DFT results

## clean Au(111), ordered monolayer of the phosphonic acid C12H11O3P (R-PO(OH)2 → RPO3H* + ½ H2, R = biphenyl-4-yl), 2-molecule cell, 3.92 molecules/nm²
BEEF-vdW on rev-vdW-DF2 geometries results
remark: this kind of calculation missed its lab check; such changes were mostly too negative; without the herringbone reconstruction
ΔWF upon coating: -0.67 eV

## freestanding (111)-oriented monoclinic Hf0.5Zr0.5O2 (P21/c) thin film with a thickness of 6 cation layers, Hf and Zr in alternate planes, bare, 2 Gd on Hf sites and 1 O vacancy per 49 Å² cell, dopants in the outermost cation layer
r2SCAN on r2SCAN+rVV10 geometries results
remark: the same calculation in r2SCAN+rVV10 missed its lab check
E_seg relative to the slab center (negative favors segregation): -1.075 eV per Gd

## monoclinic ZrO2 (space group P21/c), O vacancy next to Cl on the O site, +2 charge state, spin-1/2, at O sites with 3 and 3 Zr neighbors at average distances of 2.09 and 2.09 Å respectively, near-C1 symmetry
HSE06 results
total spin population on the Cl atoms: 0.08 electrons
total spin population on the O atoms: 0.27 electrons
total spin population on the Zr atoms: 0.65 electrons

## vacuum-separated Hf0.5Zr0.5O2 (001) slab containing 8 cation planes and constructed from the tetragonal structure (space group P42/nmc), hkl relative to a 3.6 Å × 3.6 Å × 5.2 Å cell, alternating Hf and Zr cation planes, each surface covered with 2 H2O per 26 Å² cell
LDA on r2SCAN+rVV10 geometries results
remark: the same calculation in r2SCAN+rVV10 missed its lab check; it may have no barrier to the lower form; only metastable
surface energy (mean of both faces, relative to the crystal and free H2O at 0 K): -0.50 J/m^2
energy of adsorption on the initially bare film, per H2O (negative when energetically favoured): -1.767 eV

## single layer of SnS-type SiSe, second-lowest form kept from a search in a 2×2 cell, on the polar form's lattice, space group P21/m
r2SCAN+rVV10 results
remark: not checked against measurements; only roughly relaxed, and may have returned to the polar or another known form
magnitude of the electrostatic potential step across it: 0.00 V
separation of the two outermost atomic planes: 2.98 Å

## an As dangling bond (backed by one As, one Ga and one In) near the interface of Al2O3 on As-terminated In0.5Ga0.5As(001), 1.4 Å into the In0.5Ga0.5As from interface 2, the lower As-terminated (001) face of In0.5Ga0.5As against Al2O3, total charge 0, reaction: As• + HF → As-F + H
HSE06 results
remark: one path at one site in one model; the dangling bond's spin starts on another atom; not checked against measurements
reaction energy for infinitely separated reactants and products: 2.02 eV

## pristine (0001) facet of β-phase Si3N4, C atom (bonded to 3 C and Ru) of intact adsorbed Ru(EtCp)2, coverage 0.67 × 10¹⁴ cm⁻²
r2SCAN+rVV10 results
remark: the surface is metastable, as it has a lower form; partly dissociated, with a bond stretched by over 18%
smallest bond length d(C–C): 1.40 Å
largest bonded C–C distance: 1.50 Å
d_C-Ru: 2.40 Å
z − z(top heavy atom of the adsorbate-free surface): 3.5 Å

## monoclinic HfO2 (space group P21/c), Si on Hf's site next to W on Hf's site, charge +1, C1 symmetry, local vibrational mode: the highest of 2, mainly a stretch of O-Si
r²SCAN results
remark: its lab check passed, but had no case like this
ω_harm: 949 1/cm
harmonic LVM frequency ω with ³⁰Si instead of ²⁸Si as the defect Si atom: 943 1/cm
harmonic wavenumber after ¹⁶O → ¹⁸O isotopic substitution of one oxygen atom 1.64 Å from the defect's silicon: 910 1/cm

## cubic Mo (space group Im-3m), N–N interstitial–interstitial complex, 108-site supercell, N–N distance 2.83 Å, 2 shared host neighbors, each N coordinated by 6 Mo
r²SCAN results
remark: not checked against measurements; the interaction reaches far, so further shells and periodic images may matter
binding energy E_b (positive values indicate an attractive interaction): 0.341 eV

## reaction TaCl5* → TaCl4* + Cl* on Al-terminated Al3Ta(110) precovered with 5.0 C2H5 per nm², supercell area of 1.4 nm²
RPBE//rev-vdW-DF2 results
remark: the layer rearranges into a higher form than its reference, and a lower one may exist; no saddle was found on the path
E_max(proposed path) − E(gas-phase reactant): 1.42 eV

## rutile GeO2 (space group P42/mnm), Fe on the Ge site, charge +1, spin 3/2, about D2h symmetry, nucleus: O with 1 Fe at 1.88 Å and 2 Ge at 1.91 Å, 1.88 Å from the atom with the most spin, mean of 2 alike
HSE06 results
¹⁷O hyperfine coupling (A_xx + A_yy + A_zz)/3: -3.84 MHz
anisotropic ¹⁷O hyperfine coupling constant b (A∥ = a + 2b): 4.49 MHz
C_Q(¹⁷O): 8.75 MHz
asymmetry parameter η: 0.60
spin density integrated over the atom's Voronoi cell: -0.017 electrons
net s-electron spin within the atom's projector augmented-wave sphere: 0.001 electrons

## fully H-terminated diamond (111), i.e. one H atop each top-layer C, ordered monolayer of the alkene C10H20 (C-H* + R-CH=CH2 → C-CH2CH2R*, R = octyl)
optB88-vdW on rev-vdW-DF2 geometries results
remark: not checked against measurements; a small difference, which magnifies errors
differential reaction energy per molecule from 3.65 to 4.56 molecules/nm² (negative = favorable): -1.8 eV
differential reaction energy per molecule from 4.56 to 5.21 molecules/nm² (negative = favorable): -1.0 eV